Task: estimate the rev-vdW-DF2 result for the band of the rock of CH3 bonded to Si (the lower in wavenumber of 2 such; one mode per cell) at the reacting site after the step N-H* + SiMe2(NMe2)2 → N-SiMe2(NMe2)* + HNMe2 on β-Si₃N₄(0001) with 6.0 NH₂/nm² and 6.0 NH/nm² (A_cell = 1.5 nm²) (remark: not checked against measurements; the product may have lower forms).
Answer: infrared intensity I_⊥ (per cell, field perpendicular to the surface plane) 0.0 km/mol

Task: estimate the transition-state theory on RPBE//r²SCAN+rVV10 result for the etch step *NH2 + *NH → *N + NH3(g) (NH3 forming from NH2 and a neighbouring NH; once the site has reacted with 3 HCl) on pristine β-Mo₂N(001) (A = 1.44 nm² per surface cell) (remark: not checked against measurements; its electronic state is in doubt; r2SCAN+rVV10's magnetism here may be an artefact; the initial surface may have a lower form; the surface is metastable, as it has a lower form).
Answer: log10[k(25 °C)/s⁻¹] for crossing the barrier -11.9, log10[k(250 °C)/s⁻¹] for crossing the barrier -1.0 and log10[k(600 °C)/s⁻¹] for crossing the barrier 4.9

Q: What does GGA-PBEsol give for tetragonal (P42/nmc) ZrO2 with Sr on 6.25% of the cation sites and W on 6.25% of the cation sites (stress-free, one quasi-random Zr28Sr2W2O64 cell) (remark: not checked against measurements)?
A: The ε_∞ (mean) is 5.54.

Task: estimate the r²SCAN+rVV10 result for the band of the S-H stretch of weakly hydrogen-bonded SH bonded to Ge (the lower in wavenumber of 2 such; one mode per cell) at the reacting site after the step S-H* + Hf(NMe2)4 → S-Hf(NMe2)3* + HNMe2 on fully passivated Ge(100)-2×1 with one SH on each dimer atom along one side of the row and one H on each along the other (A_cell = 1.3 nm²) (remark: the product may have lower forms).
Answer: average bond length for the stretching mode 1.356 Å, Cartesian interatomic force constant along the bond 22.6 eV/Å² and hydrogen-to-sulfur distance in the hydrogen bond 2.56 Å